Simulation summary

With transition-state theory on ωB97M-V//r2SCAN+rVV10, we obtain for the reaction O-H* + Ru(EtCp)2 → O-Ru(EtCp)* + EtCpH (Ru(EtCp)2 = bis(ethylcyclopentadienyl)ruthenium) at a full inhibitor layer of 1,2,4-triazole (bound by triazole + OH* → C2H2N3* + H2O; 3.4 per nm²) on OH-terminated amorphous SiO2 (4.1 OH nm⁻²) (1.45 nm² surface unit cell, gas-phase pressure of 10 Pa) (remark: not checked against measurements; from a constrained structure, not a true saddle; one patch of a glass that a learned potential made; the final products' energy is unknown; the slab has a lower form; with estimated vibrations) a log10 of the net rate per site in s⁻¹, ignoring competing reactions (150 °C) of -68.9, a log10 of the net rate per site in s⁻¹, ignoring competing reactions (250 °C) of -56.4 and a log10 of the net rate per site in s⁻¹, ignoring competing reactions (350 °C) of -47.9.
With transition-state theory on optB88-vdW//r2SCAN+rVV10, we obtain for the reaction Mo(CO)6 → MoC6O6(NH2)* (in which the surface's Si-N bond parts, with what it took from the surface in brackets) at a full inhibitor layer of butyltrihydroxysilane (bound by Si(nBu)(OH)3 + NH2* → SiC4H11O3* + NH3; 3.4 per nm²) on a-Si3N4 with 4.3 NH2/nm² and 4.3 NH/nm² (1.16 nm² surface unit cell, gas-phase pressure of 10 Pa) (remark: not checked against measurements; from a constrained structure, not a true saddle; its edge-sharing tetrahedra may be unusually reactive; one patch of a glass that a learned potential made; the final products' energy is unknown; the slab has a lower form; with estimated vibrations) a log10 of the net rate per site in s⁻¹, ignoring competing reactions (150 °C) of -45.7, a log10 of the net rate per site in s⁻¹, ignoring competing reactions (250 °C) of -37.1 and a log10 of the net rate per site in s⁻¹, ignoring competing reactions (350 °C) of -31.1.